DFT results

| crystal | space group | case | theory | result |
|---|---|---|---|---|
| monoclinic Ca8Nb8O24N | Pm, #6 | no spin | r²SCAN | density 4.94 g/cm³; cohesive energy 6.45 eV/atom; states at Fermi level 0.266 per eV per atom |
| CdBeSe2 | Pna21 | - | r²SCAN | density 5.22 g/cm³; energy above competing phases 25 meV/atom; cohesive energy 3.31 eV/atom |